Compound  Method  Shortest film–substrate distance [Å]  Interface dipole barrier [eV]
anti-K2NiF4-type Ca4P2O(001) covered by hexagonal Mg(10-10)  r2SCAN+rVV10  2.57  1.30